DFT results

We ran r²SCAN+rVV10 on MgMnTa2Se6 (space group P3, No. 143) and found that its volumetric mass density is 6.96 g/cm^3, its E_compound − E_competing phases is 46 meV atom⁻¹ and its N(E_F) is 0.36 per eV per atom.

When Mg3Fe4Pd6ZnAl6 (space group Pmmm, No. 47) is calculated with r2SCAN, the maximum atomic magnetic moment μ_max is 2.22 μ_B, the magnetization is 0.00 T, the spin polarization ratio at the Fermi energy (absolute value) is 0.00 % and the energy advantage of parallel spin alignment over the best alternative arrangement is -41 meV per magnetic atom.